Within r²SCAN ΔSCF on r²SCAN+rVV10 geometries, a Mo atom (bonded to 4 N, and to O and Ru of the surface) of intact adsorbed Mo(NMe2)4 on (2×2)-O_hcp/Ru(0001) at θ_O = 0.25 (coverage 0.99 per nm²) (remark: not checked against measurements; partly dissociated, with a bond stretched by over 18%; less sure for a transition metal in a compound) is found to have a core-level Mo 3d5/2 binding-energy shift (relative to Mo bonded to 4 N in gaseous Mo(NMe2)4, after adding the adsorbate-free surface's work function) of 0.72 eV, an initial-state part of the Mo 3d5/2 shift (relative to Mo bonded to 4 N in gaseous Mo(NMe2)4, after adding the adsorbate-free surface's work function) of 3.94 eV and a final-state (screening) part of the Mo 3d5/2 shift (relative to Mo bonded to 4 N in gaseous Mo(NMe2)4, after adding the adsorbate-free surface's work function) of -3.22 eV.